{"compound": "cubic MnMo₂O₄", "space_group": "Fd3̄m, #227", "method": "r2SCAN+U", "compression modulus [GPa]": 156}
{"compound": "tetragonal CaAg₄Al₈Si", "space_group": "P4mm, #99", "system": "(105) face", "method": "r²SCAN", "surface energy per unit area [J m⁻²]": 1.13}